DFT results

| compound | symmetry | case | theory | calculated energy band gap [eV] |
|---|---|---|---|---|
| BaCP₂ | R3̄m, no. 166 | - | HSE06@PBE | 1.26 |
| alpha-quartz BeF₂ | - | (0001) surface, 7.0 Å film | HSE06@PBE | 9.45 |